Formula; Symmetry; Theory; Result
Zn2Cu4Mg3; C2/m; r2SCAN; "plasma frequency ωp 6.73 eV; rms band velocity at the Fermi level 8.27 ×10⁵ m/s; interconnect figure of merit ρλ 9.82 ×10⁻¹⁶ Ω m²; minimum plasma frequency 6.31 eV; largest intraband plasma frequency 7.34 eV; figure of merit ρλ along the optimal transport axis 8.46 ×10⁻¹⁶ Ω m²"
Ir2Y2Si2C; C2/m; r2SCAN; "DOS at the Fermi level (SOC included) 0.42 per eV per atom; E_coh (SOC) 6.31 eV/atom"
Ag2MgLa3; P4/mmm; r2SCAN; "mean net atomic charge of La from Bader analysis 1.10 e; mean net atomic charge of Mg from Bader analysis -0.51 e; mean net atomic charge of Ag from Bader analysis -1.39 e"
Al6PtIr5; Cmmm; r2SCAN; "absorptive part of the interband relative permittivity at 0.5 eV 34; absorptive part of the interband relative permittivity at 0.75 eV 26; absorptive part of the interband relative permittivity at 1 eV 20; absorptive part of the interband relative permittivity at 1.25 eV 16; absorptive part of the interband relative permittivity at 1.5 eV 14; absorptive part of the interband relative permittivity at 2 eV 11"
Y2Ru; I4/mcm; r2SCAN; "absorptive part of the interband relative permittivity at 0.5 eV 46; absorptive part of the interband relative permittivity at 0.75 eV 32; absorptive part of the interband relative permittivity at 1 eV 38; absorptive part of the interband relative permittivity at 1.25 eV 33; absorptive part of the interband relative permittivity at 1.5 eV 23; absorptive part of the interband relative permittivity at 2 eV 17"
double perovskite WCoBa2O6; -; r²SCAN+U; magnitude of the Co spin magnetic moment with spin-orbit coupling 2.65 μB
Al2Ga5Zn; P-1; r2SCAN; "unscreened intraband plasma energy 10.69 eV; unscreened plasma energy (minimum over polarisation directions) 10.21 eV; lowest volume plasmon energy Ep 14.27 eV; Q_LSP (−ε′/ε″) at 633 nm 3.4; absorptance averaged over the solar spectrum in the opaque limit 7 %; luminous transmittance of a 10 nm thick film 8 %"
Hf3O3N2; Cm; r2SCAN; "me*[010] 0.58 m_e; electron effective mass in a direction tilted 13 degrees from the a axis 1.8 m_e; electron effective mass along a direction 13° from the reciprocal axis c* 8.5 m_e"